First-principles data

We ran HISS+SOC on the (0 0 1) surface plane of WTiO4 in P2_1, No. 4 (5.1 Å film) and found that its electron affinity is 5.74 eV.